Computed values

formula & symmetry & case & theory & lowest optical phonon at the zone centre (negative if imaginary) [cm⁻¹] \\
\hline
PtS & P4_2/mmc, no. 131 & -0.8% (110) biaxial strain & r2SCAN meta-GGA & 108.8 \\